β-Si3N4, Ta interstitial, charge +1, spin 1, about S6 symmetry, nucleus: N with 3 Si at 1.73 to 1.74 Å, 3.29 Å from the atom with the most spin, mean of 6 alike | DD-PBE0 on HSE06 geometries | isotropic ¹⁴N hyperfine coupling a: 1.92 MHz | axial ¹⁴N hyperfine coupling b (A∥ = a + 2b): 0.47 MHz | quadrupole coupling eQVzz/h of ¹⁴N: -2.33 MHz | net spin on the atom (in its Voronoi cell): 0.028 electrons